formula, space group, theory, result
RbAu2PS4, I222, r2SCAN+rVV10, gold electric field gradient (Vzz) -45.8 ×10²¹ V/m²; ηQ(Au) 0.23
monoclinic AuAsO4, C2/c, DFT (r2SCAN), gold electric field gradient (Vzz) -4.58 ×10²¹ V/m²; ηQ(Au) 0.92; Au quadrupolar coupling constant CQ (absolute value) 60.6 MHz; Au NQR frequency ν_NQR (highest line) 34.3 MHz
orthorhombic LaGd2Mg3Ir2Pt, Amm2, DFT (r2SCAN), lanthanum electric field gradient (Vzz) 0.61 ×10²¹ V/m²; ηQ(La) 0.18; La quadrupolar coupling constant CQ (absolute value) 3.06 MHz; La NQR frequency ν_NQR (highest line) 0.653 MHz
tetragonal LaHfIr2Zn, I-4m2, DFT (r2SCAN), hafnium electric field gradient (Vzz) 4.92 ×10²¹ V/m²
monoclinic Ba2IrF8, C2/m, DFT (r2SCAN), iridium electric field gradient (Vzz) -38.9 ×10²¹ V/m²; ηQ(Ir) 0.61
trigonal YAu2ZnAl2, P-3m1, DFT (r2SCAN), gold electric field gradient (Vzz) 11.2 ×10²¹ V/m²; ηQ(Au) 0.00; Au quadrupolar coupling constant CQ (absolute value) 148 MHz; Au NQR frequency ν_NQR (highest line) 74.0 MHz
monoclinic Ni8Pt2Zn, C2/m, DFT (r2SCAN), platinum electric field gradient (Vzz) 4.29 ×10²¹ V/m²; ηQ(Pt) 0.99
trigonal Ba3Lu2OsO9, P-3m1, DFT (r2SCAN), lutetium electric field gradient (Vzz) -0.16 ×10²¹ V/m²; Lu NQR frequency ν_NQR (highest line) 2.86 MHz; osmium electric field gradient (Vzz) -3.56 ×10²¹ V/m²; ηQ(Os) 0.00
triclinic Ag2CdF6, P-1, DFT (r2SCAN), silver electric field gradient (Vzz) -18.0 ×10²¹ V/m²; ηQ(Ag) 0.41; cadmium electric field gradient (Vzz) -5.30 ×10²¹ V/m²; ηQ(Cd) 0.77
orthorhombic FrAuPo, Pmma, r2SCAN+rVV10, gold electric field gradient (Vzz) -39.9 ×10²¹ V/m²; ηQ(Au) 0.40; Au quadrupolar coupling constant CQ (absolute value) 528 MHz; Au NQR frequency ν_NQR (highest line) 271 MHz
WNiPt, Imm2, DFT (r2SCAN), platinum electric field gradient (Vzz) -2.27 ×10²¹ V/m²; ηQ(Pt) 0.96
HgMn3I8, R-3m, r2SCAN+U+rVV10, mercury electric field gradient (Vzz) 0.29 ×10²¹ V/m²; ηQ(Hg) 0.00; Hg quadrupolar coupling constant CQ (absolute value) 2.71 MHz; Hg NQR frequency ν_NQR (highest line) 1.35 MHz; ηQ(Mn) 0.13
monoclinic ordered Ba2.5Sr0.5Ag2, C2/m, DFT (r2SCAN), strontium electric field gradient (Vzz) 4.49 ×10²¹ V/m²; ηQ(Sr) 0.41; Sr quadrupolar coupling constant CQ (absolute value) 33.1 MHz; Sr NQR frequency ν_NQR (highest line) 5.45 MHz
triclinic C12H10Cl2HgN4, P-1, r2SCAN+rVV10, mercury electric field gradient (Vzz) -37.8 ×10²¹ V/m²; ηQ(Hg) 0.29; Hg quadrupolar coupling constant CQ (absolute value) 354 MHz; Hg NQR frequency ν_NQR (highest line) 179 MHz
rhombohedral Mg4IrPd2, R-3m, DFT (r2SCAN), iridium electric field gradient (Vzz) -1.87 ×10²¹ V/m²; ηQ(Ir) 0.00; Ir quadrupolar coupling constant CQ (absolute value) 36.9 MHz; Ir NQR frequency ν_NQR (highest line) 18.4 MHz
tetragonal Sc2Pt2In, P4/mbm, DFT (r2SCAN), platinum electric field gradient (Vzz) 26.5 ×10²¹ V/m²; ηQ(Pt) 0.29
monoclinic Ag3AuI8, C2/m, r2SCAN+rVV10, gold electric field gradient (Vzz) 3.61 ×10²¹ V/m²; ηQ(Au) 0.11; Au quadrupolar coupling constant CQ (absolute value) 47.7 MHz; Au NQR frequency ν_NQR (highest line) 23.9 MHz
YPd6Au2, P42/mnm, DFT (r2SCAN), gold electric field gradient (Vzz) -9.89 ×10²¹ V/m²; ηQ(Au) 0.29; Au quadrupolar coupling constant CQ (absolute value) 131 MHz; Au NQR frequency ν_NQR (highest line) 66.3 MHz
orthorhombic Ti2RuPt, Cmcm, DFT (r2SCAN), platinum electric field gradient (Vzz) 5.13 ×10²¹ V/m²; ηQ(Pt) 0.34
Na2IrO3, C2/m, DFT (r2SCAN), iridium electric field gradient (Vzz) -10.5 ×10²¹ V/m²; ηQ(Ir) 0.09; Ir quadrupolar coupling constant CQ (absolute value) 206 MHz; Ir NQR frequency ν_NQR (highest line) 103 MHz
monoclinic BaCaAu, P21/c, DFT (r2SCAN), gold electric field gradient (Vzz) -9.12 ×10²¹ V/m²; ηQ(Au) 0.16; Au quadrupolar coupling constant CQ (absolute value) 121 MHz; Au NQR frequency ν_NQR (highest line) 60.6 MHz
Ba2Pd6AuB, R-3m, DFT (r2SCAN), boron electric field gradient (Vzz) 0.11 ×10²¹ V/m²; B quadrupolar coupling constant CQ (absolute value) 0.105 MHz; B NQR frequency ν_NQR (highest line) 0.053 MHz
orthorhombic Mo2Ni3Pt3, Immm, DFT (r2SCAN), molybdenum electric field gradient (Vzz) -1.77 ×10²¹ V/m²; Mo quadrupolar coupling constant CQ (absolute value) 0.942 MHz; Mo NQR frequency ν_NQR (highest line) 0.282 MHz
monoclinic Mg8CuAu2, C2/m, DFT (r2SCAN), gold electric field gradient (Vzz) -8.06 ×10²¹ V/m²; ηQ(Au) 0.86
orthorhombic TlCr2OsO8, Cmmm, r2SCAN+U, thallium electric field gradient (Vzz) -37.6 ×10²¹ V/m²
tetragonal Au2ZnGa, P4/mmm, DFT (r2SCAN), gold electric field gradient (Vzz) -16.4 ×10²¹ V/m²; ηQ(Au) 0.00; Au quadrupolar coupling constant CQ (absolute value) 216 MHz; Au NQR frequency ν_NQR (highest line) 108 MHz
orthorhombic Y2RhIrGe2, Pmc21, DFT (r2SCAN), iridium electric field gradient (Vzz) 14.0 ×10²¹ V/m²; ηQ(Ir) 0.63; Ir quadrupolar coupling constant CQ (absolute value) 276 MHz; Ir NQR frequency ν_NQR (highest line) 147 MHz
orthorhombic Sc6Ni5Pt, Cmmm, DFT (r2SCAN), platinum electric field gradient (Vzz) -1.56 ×10²¹ V/m²; ηQ(Pt) 0.38
tetragonal Y2HfInN, P4/mmm, DFT (r2SCAN), yttrium electric field gradient (Vzz) -10.3 ×10²¹ V/m²; ηQ(Y) 0.35; hafnium electric field gradient (Vzz) -59.5 ×10²¹ V/m²; ηQ(Hf) 0.00; Hf quadrupolar coupling constant CQ (absolute value) 4848 MHz; Hf NQR frequency ν_NQR (highest line) 1039 MHz
CsHg2MnI8, P-1, r2SCAN+U+rVV10, mercury electric field gradient (Vzz) -22.3 ×10²¹ V/m²; ηQ(Hg) 0.79
ZrOsAs, P-62m, DFT (r2SCAN), osmium electric field gradient (Vzz) 1.44 ×10²¹ V/m²; ηQ(Os) 0.83
orthorhombic BaAu2Ga5, Immm, DFT (r2SCAN), gold electric field gradient (Vzz) 7.86 ×10²¹ V/m²; ηQ(Au) 0.19